Relaxed structures from a DFT study of Sb on As's site at the Ga core of the 90° Shockley partial in GaAs (F-43m)

They can include metastable forms and reference structures, such as a clean host or a free molecule. Learned potentials proposed many of the starting structures, and made any amorphous part.

The defect in the dipole's cell (As287Ga288Sb, charge +2), relaxed in r2SCAN:
576
Lattice="19.6274 -19.6999 0.0151 21.968 19.6999 -0.0305 0 0 16.0337" pbc="T T T"
Ga 22.716 -15.981 0.012
As 15.678 -13.532 0.01
As 22.618 -13.53 0.007
Ga 17.997 -12.707 0.011
As 10.986 -10.272 0.03
As 17.967 -10.248 0.008
Ga 20.286 -9.43 0.006
As 20.323 -6.972 0.006
As 27.2 -6.989 0
Ga 22.64 -6.15 0.002
Ga 29.503 -6.201 0.019
Ga 8.596 -6.131 0.017
Ga 15.705 -6.146 0.004
As 8.502 -3.664 0.049
As 15.844 -3.688 0.01
As 22.762 -3.69 0
As 29.56 -3.744 0.011
Ga 3.783 -2.874 0.021
Ga 18.199 -2.87 0.008
Ga 25.082 -2.863 -0.007
As 18.527 -0.424 0.005
Ga 1.1 0.424 0.014
As 35.445 2.822 0.002
As 21.143 2.874 -0.004
As 14.35 3.001 -0.006
Ga 23.476 3.71 -0.007
Ga 37.754 3.711 -0.014
Ga 16.642 3.754 -0.005
As 30.601 6.098 0.03
As 16.707 6.186 0.005
As 23.582 6.164 -0.003
Ga 32.94 6.942 0.003
Ga 19.004 6.992 -0.003
Ga 25.913 6.974 0.001
As 12.132 9.413 -0.011
As 19.021 9.437 0.002
As 25.947 9.436 -0.002
Ga 14.429 10.207 0.027
Ga 21.318 10.263 -0.006
Ga 28.274 10.252 0.009
As 21.278 12.718 -0.011
As 28.246 12.721 -0.004
Ga 16.687 13.463 -0.01
Ga 23.58 13.539 -0.013
As 23.453 15.996 -0.017
Ga 18.845 16.797 -0.022
As 3.446 -0.416 0.068
Ga 7.895 0.444 0.074
Ga 30.586 3.614 0.084
As 14.402 12.644 0.068
Ga 31.87 -3.017 0.214
Ga 13.903 0.617 0.242
As 32.43 -0.628 0.723
Ga 11.624 0.617 1.326
As 34.723 -0.62 1.738
Ga 12.175 -6.065 1.948
As 12.234 -3.575 1.861
As 28.787 -0.477 1.946
Ga 24.326 0.429 1.931
As 10.964 2.934 1.9
Ga 8.699 7.016 1.949
As 16.981 -16.816 2.009
Ga 19.283 -15.979 2.013
As 19.167 -13.53 2.011
As 26.04 -13.497 1.991
Ga 14.47 -12.748 2.016
Ga 21.47 -12.706 2.009
As 14.467 -10.265 2.011
As 21.437 -10.254 2.007
As 28.304 -10.255 1.991
Ga 30.613 -9.506 2.003
Ga 9.817 -9.403 2.03
Ga 16.801 -9.436 2.015
Ga 23.738 -9.429 2.006
As 30.603 -7.081 2.008
As 16.842 -6.967 2.021
As 23.767 -6.978 2.005
As 9.828 -6.909 2.016
Ga 19.178 -6.154 2.013
Ga 26.072 -6.173 2.001
As 5.018 -3.672 2.024
As 19.311 -3.693 2.021
As 26.165 -3.717 1.997
Ga 35.101 -3.039 2.006
Ga 21.647 -2.858 2.004
Ga 28.468 -2.934 2.012
Ga 14.673 -2.825 1.984
As 21.97 -0.41 1.982
Ga 17.484 0.431 2.023
Ga 39.272 0.434 1.968
As 4.235 2.878 1.998
As 17.713 2.879 2.003
As 24.636 2.874 1.986
Ga 34.155 3.567 2.008
Ga 20.023 3.705 2.001
Ga 27.01 3.669 1.996
Ga 6.485 3.77 1.964
Ga 13.212 3.823 1.977
As 27.088 6.138 1.999
As 34.102 6.065 1.997
As 13.267 6.238 2.005
As 20.127 6.158 2.002
Ga 29.436 6.938 2.04
Ga 15.574 6.985 2.011
Ga 22.437 6.989 2.001
As 15.578 9.419 2.026
As 22.471 9.446 2
As 29.462 9.426 2.014
Ga 17.87 10.239 2.008
Ga 24.787 10.268 2
As 17.829 12.686 2.006
As 24.759 12.731 1.994
Ga 20.115 13.522 1.995
Ga 27.076 13.563 2.001
As 19.995 15.976 1.985
Ga 22.273 16.814 1.984
As 21.964 19.273 1.982
Ga 32.888 -6.303 2.115
Ga 7.342 -2.811 2.077
As 15.177 -0.405 2.067
Ga 4.63 0.434 2.056
As 31.708 2.768 2.136
As 32.85 -3.873 2.239
As 7.023 -0.352 2.198
Ga 31.032 0.394 2.452
As 11.751 -0.367 3.673
Ga 11.17 -2.77 3.919
As 38.075 -0.431 3.91
Ga 27.644 0.405 3.901
Ga 35.69 0.412 3.876
Ga 9.858 3.813 3.933
As 9.843 6.239 3.947
As 20.437 -16.82 4.016
Ga 22.724 -15.983 4.016
As 15.675 -13.544 4.014
As 22.613 -13.536 4.013
Ga 17.996 -12.717 4.013
Ga 24.902 -12.711 4.008
As 10.982 -10.269 4.026
As 17.971 -10.259 4.013
As 24.862 -10.269 4.009
Ga 27.157 -9.475 3.999
Ga 13.304 -9.395 4.006
Ga 20.288 -9.438 4.011
As 20.328 -6.981 4.011
As 27.156 -7.043 4.006
As 13.324 -6.903 3.986
Ga 29.466 -6.335 4.012
Ga 22.641 -6.153 4.007
Ga 15.681 -6.116 4.02
Ga 8.671 -6.024 4.026
As 29.457 -3.921 4.001
As 36.229 -3.77 4.03
As 22.763 -3.698 4.003
As 15.776 -3.646 4.031
As 8.694 -3.511 4.029
Ga 3.782 -2.885 4.017
Ga 18.159 -2.852 4.016
Ga 25.077 -2.876 3.998
As 3.451 -0.426 4.017
As 25.344 -0.422 3.971
Ga 1.125 0.429 3.994
Ga 20.866 0.427 4.013
As 28.149 2.827 4.023
As 14.291 2.885 3.965
As 21.152 2.875 4.001
As 35.417 2.852 3.994
As 7.573 2.996 3.987
Ga 16.589 3.696 4.004
Ga 23.487 3.705 3.993
Ga 37.752 3.7 3.976
As 16.682 6.146 4.014
As 23.595 6.166 3.999
Ga 32.94 6.937 4.007
Ga 12.136 7.022 4.006
Ga 18.984 6.966 4.006
Ga 25.926 6.985 4
As 12.126 9.446 4.011
As 19.011 9.417 4.007
As 25.968 9.456 4
Ga 14.437 10.195 4.038
Ga 21.31 10.251 4.004
Ga 28.299 10.292 4.009
As 21.271 12.707 3.999
As 28.304 12.779 3.998
Ga 16.686 13.48 4.018
Ga 23.572 13.531 3.995
As 23.451 15.987 3.985
Ga 18.841 16.816 3.979
As 18.508 -0.406 4.062
Ga 14.058 0.423 4.06
Ga 30.57 3.608 4.131
As 30.596 6.094 4.072
As 14.42 12.622 4.078
Ga 31.666 -3.045 4.243
Ga 8.043 0.612 4.256
As 31.151 -0.641 4.77
Ga 10.322 0.614 5.363
As 28.847 -0.625 5.76
As 34.777 -0.484 5.925
Ga 39.245 0.423 5.923
As 10.943 2.934 5.916
As 16.958 -16.824 6.014
Ga 19.268 -15.99 6.017
As 19.157 -13.537 6.021
As 26.04 -13.495 6.023
Ga 14.507 -12.705 6.018
Ga 21.462 -12.716 6.018
As 21.429 -10.262 6.018
As 28.306 -10.255 6.004
As 14.485 -10.237 6.006
Ga 30.608 -9.481 6.032
Ga 9.818 -9.407 6.029
Ga 16.816 -9.426 6.014
Ga 23.73 -9.44 6.012
As 30.602 -7.053 6.039
As 16.855 -6.965 6.009
As 23.754 -6.992 6.014
As 9.829 -6.913 6.028
Ga 19.187 -6.152 6.012
Ga 26.058 -6.203 6.012
Ga 12.173 -6.065 6.01
As 26.126 -3.757 6.012
As 4.996 -3.698 6.013
As 19.319 -3.695 6.005
As 12.227 -3.57 6.007
Ga 28.424 -3.029 5.986
Ga 21.654 -2.863 6.007
Ga 35.074 -2.947 6.018
Ga 7.314 -2.836 5.997
As 21.977 -0.415 6.011
Ga 4.483 0.439 6.037
Ga 24.3 0.44 5.993
As 4.231 2.89 6.007
As 17.698 2.87 6.011
As 24.618 2.883 6.006
Ga 13.235 3.731 5.974
Ga 20.019 3.694 6.004
Ga 26.976 3.697 5.999
Ga 34.236 3.684 6.035
Ga 6.496 3.771 6.017
As 34.156 6.144 6.007
As 13.256 6.173 5.995
As 20.124 6.151 6.009
As 27.076 6.158 6.012
Ga 8.705 7.011 5.968
Ga 15.556 6.966 6.019
Ga 22.437 6.978 6.004
Ga 29.42 6.966 6.048
As 15.573 9.404 6.039
As 22.469 9.437 6.006
As 29.456 9.444 6.021
Ga 17.869 10.222 6.011
Ga 24.785 10.256 6.004
As 17.837 12.667 6.009
As 24.752 12.717 5.998
Ga 20.115 13.528 6.001
Ga 27.068 13.542 5.995
As 19.997 15.986 5.985
Ga 22.276 16.824 5.983
As 21.972 19.284 5.958
Ga 32.897 -6.292 6.092
Ga 14.641 -2.795 6.058
As 6.783 -0.412 6.098
Ga 17.336 0.428 6.065
As 31.908 2.82 6.15
As 32.863 -3.859 6.173
As 14.936 -0.342 6.193
Ga 32.55 0.439 6.458
As 10.184 -0.394 7.689
Ga 10.826 -2.792 7.922
As 25.5 -0.421 7.935
Ga 27.896 0.416 7.895
Ga 35.93 0.389 7.879
Ga 9.873 3.787 7.934
As 20.429 -16.821 8.022
Ga 22.716 -15.981 8.023
As 15.678 -13.532 8.026
As 22.618 -13.53 8.021
Ga 17.997 -12.707 8.027
Ga 24.901 -12.673 8.018
As 10.986 -10.272 8.03
As 17.968 -10.248 8.024
As 24.876 -10.233 8.018
Ga 13.314 -9.424 8.014
Ga 20.286 -9.43 8.022
Ga 27.18 -9.434 8.008
As 20.323 -6.972 8.022
As 27.2 -6.989 8.018
As 13.356 -6.947 7.992
Ga 29.503 -6.201 8.036
Ga 8.596 -6.132 8.032
Ga 15.705 -6.146 8.017
Ga 22.64 -6.15 8.019
As 36.225 -3.796 8.004
As 8.502 -3.665 8.005
As 15.845 -3.688 8.005
As 22.762 -3.69 8.017
As 29.56 -3.744 8.029
Ga 3.786 -2.873 8.018
Ga 18.2 -2.87 8.014
Ga 25.082 -2.863 8.01
As 18.53 -0.424 8.014
As 38.228 -0.438 7.962
Ga 1.106 0.425 8.021
Ga 20.854 0.428 7.999
As 35.445 2.823 8.018
As 7.624 2.905 8
As 21.144 2.875 8.011
As 28.184 2.854 7.98
As 14.352 3.004 8.012
Ga 23.476 3.711 8.008
Ga 37.755 3.712 8.002
Ga 16.645 3.755 8.014
As 30.601 6.099 8.045
As 9.838 6.215 7.967
As 16.709 6.188 8.022
As 23.583 6.165 8.013
Ga 32.94 6.943 8.011
Ga 12.138 6.987 7.997
Ga 19.005 6.993 8.014
Ga 25.913 6.974 8.017
As 12.132 9.415 8.006
As 19.022 9.439 8.019
As 25.947 9.436 8.014
Ga 14.429 10.208 8.044
Ga 21.319 10.264 8.01
Ga 28.274 10.252 8.027
As 21.279 12.719 8.006
As 28.247 12.721 8.008
Ga 16.687 13.463 8.007
Ga 23.582 13.54 8.003
As 23.455 15.998 7.987
Ga 18.846 16.797 7.995
As 3.456 -0.414 8.072
Ga 7.889 0.444 8.084
Ga 30.586 3.614 8.1
As 14.402 12.645 8.085
Ga 31.87 -3.017 8.232
Ga 13.906 0.621 8.259
As 32.43 -0.628 8.741
Ga 11.63 0.623 9.351
As 34.724 -0.62 9.756
As 12.277 -3.577 9.859
Ga 24.325 0.428 9.947
As 10.966 2.939 9.92
As 16.982 -16.816 10.025
Ga 19.283 -15.979 10.029
As 19.167 -13.529 10.027
As 26.04 -13.5 10.008
Ga 14.469 -12.747 10.032
Ga 21.47 -12.705 10.024
As 14.466 -10.265 10.026
As 21.436 -10.253 10.023
As 28.304 -10.255 10.009
Ga 30.613 -9.506 10.02
Ga 9.823 -9.421 10.034
Ga 16.8 -9.435 10.031
Ga 23.738 -9.429 10.024
As 30.604 -7.08 10.025
As 16.841 -6.966 10.035
As 23.767 -6.978 10.022
As 9.839 -6.937 10.018
Ga 19.178 -6.153 10.028
Ga 26.072 -6.173 10.018
Ga 12.182 -6.067 9.967
As 4.987 -3.677 10.025
As 19.307 -3.691 10.033
As 26.163 -3.717 10.015
Ga 35.102 -3.039 10.024
Ga 21.644 -2.858 10.018
Ga 28.467 -2.933 10.029
Ga 7.273 -2.77 9.98
Ga 14.701 -2.824 9.985
As 28.787 -0.477 9.963
As 21.969 -0.41 9.998
Ga 17.494 0.429 10.034
Ga 39.276 0.434 9.982
As 4.226 2.889 10.014
As 17.717 2.879 10.019
As 24.636 2.873 10.002
Ga 34.155 3.569 10.023
Ga 20.025 3.706 10.017
Ga 27.01 3.667 10.012
Ga 6.483 3.764 9.983
Ga 13.214 3.827 9.995
As 27.087 6.135 10.016
As 34.101 6.068 10.01
As 13.268 6.242 10.022
As 20.128 6.158 10.018
Ga 8.698 7.016 9.968
Ga 15.576 6.988 10.028
Ga 22.437 6.988 10.018
As 15.58 9.421 10.043
As 22.47 9.446 10.016
As 29.462 9.421 10.03
Ga 17.871 10.241 10.024
Ga 24.785 10.266 10.017
As 17.831 12.688 10.023
As 24.759 12.729 10.011
Ga 20.116 13.524 10.012
Ga 27.078 13.557 10.014
As 20.001 15.978 10
Ga 22.281 16.816 9.995
As 21.97 19.275 9.993
Ga 32.889 -6.303 10.132
As 15.193 -0.401 10.077
Ga 4.616 0.448 10.067
Ga 29.435 6.935 10.055
As 6.993 -0.325 10.199
As 31.707 2.768 10.153
As 32.851 -3.872 10.257
Ga 31.031 0.395 10.469
As 11.806 -0.33 11.689
Ga 11.318 -2.723 11.934
As 38.079 -0.431 11.926
Ga 27.642 0.404 11.918
Ga 35.693 0.414 11.892
As 20.433 -16.82 12.033
Ga 22.717 -15.977 12.034
As 15.675 -13.543 12.031
As 22.612 -13.532 12.03
Ga 17.996 -12.716 12.03
Ga 24.903 -12.713 12.025
As 10.982 -10.274 12.043
As 17.97 -10.257 12.03
As 24.862 -10.27 12.026
Ga 27.157 -9.475 12.017
Ga 13.303 -9.398 12.023
Ga 20.287 -9.437 12.028
As 20.326 -6.98 12.027
As 27.156 -7.043 12.023
As 13.329 -6.906 12.003
Ga 29.465 -6.335 12.029
Ga 22.639 -6.152 12.024
Ga 8.678 -6.131 12.045
Ga 15.684 -6.114 12.037
As 29.457 -3.92 12.018
As 36.234 -3.769 12.047
As 22.758 -3.697 12.02
As 15.782 -3.644 12.047
Ga 3.78 -2.874 12.035
Ga 18.162 -2.852 12.033
Ga 25.073 -2.875 12.015
As 3.448 -0.417 12.034
As 25.342 -0.422 11.988
Ga 1.123 0.428 12.011
Ga 20.866 0.426 12.03
As 28.148 2.826 12.04
As 14.302 2.897 11.982
As 21.151 2.873 12.018
As 35.417 2.855 12.01
As 7.568 2.984 12.005
Ga 16.598 3.704 12.021
Ga 23.486 3.702 12.01
Ga 37.753 3.7 11.993
Ga 9.849 3.809 11.952
As 9.842 6.235 11.964
As 16.686 6.152 12.031
As 23.591 6.161 12.016
Ga 32.941 6.935 12.024
Ga 12.134 7.02 12.023
Ga 18.988 6.97 12.023
Ga 25.921 6.976 12.017
As 12.126 9.445 12.028
As 19.013 9.419 12.024
As 25.959 9.444 12.017
Ga 21.311 10.253 12.021
Ga 28.288 10.274 12.026
As 21.272 12.709 12.016
As 28.291 12.752 12.015
Ga 16.687 13.481 12.035
Ga 23.574 13.532 12.012
As 23.452 15.989 12.002
Ga 18.847 16.817 11.996
Sb 8.72 -3.477 12.052
As 18.51 -0.406 12.079
Ga 14.094 0.44 12.074
Ga 30.569 3.608 12.148
As 30.595 6.093 12.089
Ga 14.437 10.195 12.055
As 14.42 12.623 12.095
Ga 31.665 -3.045 12.26
Ga 8.042 0.591 12.284
As 31.15 -0.641 12.787
Ga 10.31 0.603 13.35
As 28.847 -0.625 13.777
As 34.778 -0.483 13.94
Ga 39.246 0.422 13.941
As 10.938 2.923 13.929
As 16.958 -16.824 14.032
Ga 19.267 -15.99 14.036
As 19.157 -13.537 14.038
As 26.04 -13.499 14.04
Ga 14.507 -12.705 14.036
Ga 21.462 -12.715 14.037
As 21.428 -10.262 14.035
As 28.306 -10.256 14.021
As 14.484 -10.237 14.024
Ga 30.608 -9.482 14.048
Ga 16.814 -9.425 14.032
Ga 23.729 -9.44 14.028
As 16.854 -6.964 14.028
As 23.753 -6.992 14.03
Ga 19.187 -6.15 14.03
Ga 26.058 -6.203 14.029
Ga 12.18 -6.068 14.026
As 26.124 -3.757 14.028
As 4.965 -3.704 14.047
As 19.315 -3.693 14.027
As 12.267 -3.571 14.041
Ga 28.423 -3.029 14.003
Ga 21.651 -2.863 14.026
Ga 35.076 -2.947 14.033
As 21.974 -0.415 14.031
Ga 24.298 0.44 14.012
As 4.223 2.898 14.026
As 17.701 2.87 14.028
As 24.617 2.882 14.023
Ga 13.229 3.725 13.99
Ga 20.02 3.694 14.021
Ga 26.976 3.695 14.017
Ga 6.493 3.765 14.033
As 34.155 6.146 14.027
As 13.254 6.169 14.011
As 20.124 6.151 14.026
As 27.075 6.155 14.029
Ga 8.704 7.009 13.984
Ga 15.555 6.964 14.036
Ga 22.436 6.977 14.021
As 22.467 9.435 14.023
As 29.456 9.439 14.039
Ga 17.868 10.222 14.028
Ga 24.783 10.253 14.021
As 17.838 12.667 14.026
As 24.75 12.715 14.015
Ga 20.115 13.528 14.018
Ga 27.068 13.536 14.016
As 20.001 15.986 14.004
Ga 22.281 16.824 14.005
As 21.973 19.285 13.978
Ga 9.824 -9.426 14.059
As 30.602 -7.054 14.056
As 9.84 -6.942 14.062
Ga 32.897 -6.292 14.109
Ga 7.239 -2.789 14.134
Ga 14.665 -2.796 14.089
As 6.747 -0.376 14.138
Ga 4.459 0.45 14.069
Ga 17.341 0.428 14.085
Ga 34.235 3.686 14.053
Ga 29.419 6.963 14.066
As 15.573 9.403 14.056
As 32.864 -3.859 14.189
As 14.948 -0.34 14.212
As 31.908 2.821 14.167
Ga 32.551 0.44 14.474
As 10.188 -0.393 15.682
Ga 10.824 -2.789 15.935
Ga 27.896 0.416 15.912
Ga 35.93 0.389 15.896
Ga 9.873 3.785 15.946
As 20.428 -16.821 16.042
Ga 24.901 -12.674 16.033
As 24.876 -10.233 16.033
Ga 13.314 -9.424 16.034
Ga 27.18 -9.435 16.025
As 13.356 -6.947 16.012
As 36.225 -3.796 16.02
As 25.5 -0.421 15.952
As 38.228 -0.438 15.98
Ga 20.852 0.428 16.02
As 7.624 2.905 16.02
As 28.184 2.854 15.998
As 9.839 6.213 15.983
Ga 12.138 6.986 16.013
